Computed values

crystal & space group & case & theory & remark & result \\
\hline
KNaMg2Si4O10F2 & C2/m & - & r2SCAN & without LO-TO splitting & top zone-centre optical mode 1149 cm-1 \\
La6MoO12 & R-3 & at 6 GPa & HSEsol & - & computed energy band gap 3.64 eV \\